With ωB97M(2) with measured sublimation enthalpies, we obtain for the reaction Mo(acac)3(g) + 9 O2(g) → Mo(s) + 9 CO2(g) + 6 CO(g) + 21/2 H2(g) (acac: acetylacetonate) (remark: the same calculation in ωB97M-V missed its lab check) a ΔH$_{r}$ at 298 K of -30.33 eV.

Calculations on the reaction RuH2(PF3)4(g) + 4 N2O(g) → Ru(s) + 4 POF3(g) + H2(g) + 4 N2(g) with ωB97M-V with measured sublimation enthalpies (remark: this method missed its lab check) yield a ΔH$_{r}$ at 298 K of -13.35 eV.

With CCSD(T) with measured sublimation enthalpies, we obtain for the reaction Rh(EtCp)(chd)(g) + 57/2 N2O(g) → Rh(s) + 13 CO2(g) + 6 H2(g) + 57/2 N2(g) + 5/2 H2O(g) (chd: 1,3-cyclohexadiene) a ΔH$_{r}$ at 298 K of -86.38 eV.

Calculations on the reaction Ir(CH2CHCHCH2)Cp(g) + 81/8 O2(g) → Ir(s) + 9 CO2(g) + 13/4 H2(g) + 9/4 H2O(g) with ωB97M-V with measured sublimation enthalpies (remark: this method missed its lab check) yield a ΔH$_{r}$ at 298 K of -44.05 eV.